Simulation summary

Task: estimate the r2SCAN+rVV10 result for the (001) face of TaTe (tantalum telluride) in P4/nmm, No. 129.
Answer: surface energy σ 0.26 J/m²

Task: estimate the r2SCAN+rVV10 result for Cs5Th4Ir12Si8B4 in Cmmm, No. 65.
Answer: K0 28 GPa